AlMe2Cl adsorbed on amorphous SiO2 with 4.1 F per nm² (coverage 0.69 per nm², intact) was studied in RPA@PBEsol//r2SCAN+rVV10 (remark: not checked against measurements; one small patch, and a learned potential made the glass; counts from the monomer, though the vapour can be largely dimers; the surface is metastable, as it has a lower form; at best metastable, as a reacted form is lower in r2SCAN+rVV10), where its adsorption energy (negative if bound) equals -0.49 eV.